| crystal | symmetry | system | theory | remark | result |
|---|---|---|---|---|---|
| Ca₃CdO₄ | Pmmm | -1.5% biaxial strain in (001), no Poisson relaxation | r2SCAN+D3(BJ)-ATM | - | E(ε) − E(0) 5.965 meV/atom; direction-averaged in-plane stress σip (positive for tension) -4.913 GPa |
| Y2MgAl | P4/mmm | - | DFT-HSE06 | - | density of states within about 0.2 eV of the Fermi energy 0.464 states/eV per atom; Fermi-surface average of vF 4.247 10⁵ m/s; Hill shear modulus 37.16 GPa; E_VRH 90.75 GPa; C11 80.37 GPa; C12 39.82 GPa |
| Mg2AuAg | Fm-3m | - | HSEsol+SOC | - | density of states within about 0.2 eV of the Fermi energy 0.238 states/eV per atom; Fermi-surface average of vF 13.95 10⁵ m/s |
| Cs₂HfF₆ (cesium hexafluorohafnate) | P-3m1 | - | r2SCAN+D3(BJ)-ATM | - | static dielectric constant ε0 7.0 |
| Ti₂RhPtZn₂ | P-6m2 | - | DFT-HSE06 | - | average volume per atom 14.6 Å^3/atom |
| LuSc₂N | R-3m | - | DFT-HSE06 | without LO-TO splitting | ω_max(Γ) 441 cm^-1 |
| STe₂ | Fmmm | - | HSE06+D3(BJ) | - | Γ-point frequency of the computational cell's topmost phonon branch 249.4 cm^-1 |
| Ca₆S₅Se | C2/m | ε_[100] = -1%, uniaxial | DFT (LDA) | - | average volume per atom 22.2 Å^3/atom |
| Ba₂SrCaS₄ | P2/m | - | DFT-PBEsol | - | static dielectric constant ε0 13.8 |
| K₅AuI₄ | C2/m | - | r2SCAN+rVV10 | - | average volume per atom 41.5 Å^3/atom |
| VNb₂C₂ | Immm | - | MACE-MPA-0 (machine-learned potential) | - | Hill shear modulus 114.7 GPa; E_VRH 299.2 GPa; isotropic Poisson ratio (VRH) 0.304; polycrystalline longitudinal sound velocity 7.567 km s⁻¹; isotropic aggregate VS 4.013 km s⁻¹; elastic Debye temperature θD 580.6 K |
| CaLaPdCu | Amm2 | - | DFT-r2SCAN | - | formation enthalpy -0.47 eV per atom |
| As₂S₂Se | R-3m | - | vdW-DF-cx | - | formation enthalpy -0.19 eV per atom |
| AuSn₂In | I4/mmm | - | mBEEF | - | average volume per atom 23.4 Å^3/atom |
| W₃Rh | Pm-3n | - | DFT-r2SCAN | - | density of states within about 0.2 eV of the Fermi energy 1.036 states/eV per atom |
| HfSi₃C₄ | P-4m2 | - | DFT-PBEsol | - | calculated band-gap energy 0.54 eV |